Simulation summary

Ir3Ru3ZrHf2Sc3 (Imm2, No. 44), -2.25% biaxial strain in the (010) plane, other dimensions held by DFT (PBEsol) => DOS within ~0.4 eV of EF 0.308 states/eV per atom, E_strained − E_unstrained 24.97 meV atom⁻¹, mean in-plane stress (negative in compression) -11.51 GPa
Co2Ta (Fd-3m, No. 227), -4.5% uniaxial strain along [111], other dimensions held by SevenNet-l3i5 (machine-learned potential) => E_strained − E_unstrained 34.78 meV atom⁻¹, uniaxial tensile stress (negative in compression) -20.29 GPa
Pt3FeMn4 (Pmmm, No. 47) by SevenNet-l3i5 (machine-learned potential) (remark: doubtful: it relaxed to a cell whose proportions differ from the given one's by over 8%; without LO-TO splitting) => highest phonon wavenumber at q = 0 (without LO–TO splitting) 233 cm^-1
D019 Co3W (P6_3/mmc, No. 194), +1.6% biaxial strain in the (10-10) plane by PBEsol+DMFT => maximum dynamically screened moment of a d shell in the paramagnetic state 0.235 Bohr magnetons, largest instantaneous d-shell magnetic moment 1.465 Bohr magnetons, quasi-particle mass in units of the bare band mass 1.517
Pd4CoY5 (P4/mmm, No. 123) by PET-OMat-S (machine-learned potential) => formation energy per atom -0.74 eV atom⁻¹
SnZrHfTe6 (R-3, No. 148) by r2SCAN+D3(BJ) => ρ_calc 6.699 g/cc, nearest-neighbor distance averaged over all atoms 2.901 Å, lattice parameter along the a axis 6.997 Å, cell parameter along the c axis 40.48 Å, average nearest-neighbor distance at the 3-coordinate Te site 2.917 Å
Pd4Co3Fe8Mn (P4mm, No. 99) by PET-OMat-S (machine-learned potential) => Hill-averaged shear modulus GH 53.27 GPa, E_Hill 144.7 GPa, elastic constant C11 233.0 GPa, elastic constant C12 107.6 GPa, elastic constant C13 162.0 GPa, elastic constant C33 201.6 GPa
LiAs3O8 (C2/m, No. 12) by DFT (PBEsol) => ΘD (elastic) 394.8 K
NaMgBiI6 (P312) by DFT (r2SCAN) => volume per atom 39.9 A^3/atom
magnesium metagermanate (R3, No. 146), R3 order with 88% unlike pairs by AM05 => conduction-band effective mass 0.33 mₑ
Pd6Pt2Fe (C2/m, No. 12), +4.5% shear strain between [001] and [010] by AM05 => net spin moment 0.55 μ_B/atom
AlZn2 (C2/c, No. 15), on the lattice of Ag2Al by DFT (r2SCAN) => nearest-neighbor distance averaged over all atoms 2.804 Å, average nearest-neighbor distance at the 12-coordinate Zn site 2.855 Å